| Formula | Symmetry | Method | Remark | E_mix (ref. Ba3SnO and Ba3GeO, both Pm-3m) [meV per atom] |
|---|---|---|---|---|
| cubic Ba6GeO2Sn | Fm-3m | GGA-PBEsol | doubtful: the cell and its end members may not have kept one structure | 2.391 |